DFT results

[rigid-ion Morse (force field)] ordered Li2Si0.5Ge0.5O3 in Cm, (010) surface plane, 9.5 Å thin film: surface energy = 0.77 J/m^2
[DFT (PBE)] TiAu3 in I4/mmm, (100) surface plane, 4.3 Å thin film: work function = 4.92 eV
[DFT (PBEsol)] C4Si in R-3m: cell volume per atom = 7.5 Å3/atom
[PET-OMAD-S (machine-learned potential)] Ga3PAsSb in Cm, (010) surface plane, 8.1 Å thin film: surface energy = 0.62 J/m^2
[DFT-LDA] NbSiC2 in P63mc, (10-10) surface plane, 13.8 Å thin film: mean density of states in a window of roughly ±0.2 eV centred on E_F = 0.279 states/eV per atom
[revTPSS] NbWS3Te in P3m1, As substituting for S (site 2 of 3), 1 in 12 (remark: doubtful): mean density of states in a window of roughly ±0.4 eV centred on E_F = 0.490 states/eV per atom
[DFT (PBE)] VWN2 in P-6m2: mean density of states in a window of roughly ±0.4 eV centred on E_F = 0.464 states/eV per atom
[DFT (PBE)] SnSi2C3 in Imm2: unit-cell edge length a = 3.241 Å, b = 9.766 Å, lattice parameter c = 4.621 Å, density = 4.789 g/cc, mean nearest-neighbour distance = 1.934 Å, minimum distance between any two atoms = 1.884 Å
[DFT (PBE)] BaNCSCl in P21/m, (010) surface plane, 6.9 Å thin film: electron affinity = 1.40 eV
[DFT (PBE)] ordered Sc0.25Al0.75N in Pm-3m, neutral Al monovacancy (V_Al), vs. pure elements, 32 atoms/cell (remark: doubtful): E_form = 6.48 eV
[DFT (PBEsol)] SrLi4CTe in R3m, (11-20) surface plane, 10.6 Å thin film (remark: doubtful: the cells may differ in a second way, such as a distortion that only some of them made, so their differences needn't come from the stated change): ionization potential = 2.70 eV
[r²SCAN0] ordered Zn0.5Cd0.5Te in P-4m2: computed E_g = 2.86 eV
[PET-OMat-S (machine-learned potential)] TaSiC2 in R3m: G_VRH = 88.46 GPa, Hill-averaged Young's modulus = 230.2 GPa, c11 = 353.6 GPa, c12 = 111.8 GPa, c13 = 101.2 GPa, c33 = 400.9 GPa
[DFT (PBEsol)] 2H delafossite copper indium oxide, (11-20) surface plane, 8.3 Å thin film: electron affinity = 4.27 eV
[WC] In2GaAs2Sb in P3m1, (11-20) surface, 8.6 Å film: electron affinity = 3.81 eV
[WC] InAlZnO4 in Cm: hole effective mass (harmonic mean over directions) = 2.468 m₀